Computed values

formula	case	theory	remark	result
dissociation of adsorbed CHC(O)CHCO into adsorbed CC(O)CHCO and H on Rh(100)	-	r2SCAN+rVV10//rev-vdW-DF2	the same calculation in rev-vdW-DF2 missed its lab check	activation barrier from the adsorbed reactant 0.72 eV
Ir(100): cyclo[CH(CH₃)CH₂CH₂CH₂CH₂]* → cyclo[C(CH₃)CH₂CH₂CH₂CH₂]* + H*	-	optB88-vdW//rev-vdW-DF2	the same calculation in rev-vdW-DF2 missed its lab check	activation barrier from the adsorbed reactant 0.68 eV; energy of the transition state relative to the gas-phase reactant -0.23 eV
reaction O2* → 2 O* on Ru(10-15) precovered with 0.6 cymene per nm²	1.69 nm² cell, cymene: p-cymene	optB88-vdW//rev-vdW-DF2	the same calculation in rev-vdW-DF2 missed its lab check on clean surfaces' barriers; an adsorbed state may be short-lived; it may split as it lands; the search may have missed a lower arrangement of the layer	activation barrier from the adsorbed reactant 0.09 eV
the reaction MoCp2Cl* → MoCp2* + Cl* on Mo(110)	-	optB88-vdW//rev-vdW-DF2	the same calculation in rev-vdW-DF2 missed its lab check; an adsorbate's ring lies on the surface, and has nearly left its metal	activation barrier from the adsorbed reactant 0.09 eV
CH₃C(CH₃)C(CH₃)CH₃* → CH₃C(CH₂)C(CH₃)CH₃* + H* on Al/Ru-terminated RuAl(110)	-	optB88-vdW//rev-vdW-DF2	the same calculation in rev-vdW-DF2 missed its lab check	activation barrier from the adsorbed reactant 0.45 eV; energy of the transition state relative to the gas-phase reactant -0.71 eV
surface reaction AlHI* → AlI* + H* on aluminum-terminated D023-ZrAl₃(110)	-	RPBE//rev-vdW-DF2	-	activation barrier from the adsorbed reactant 0.26 eV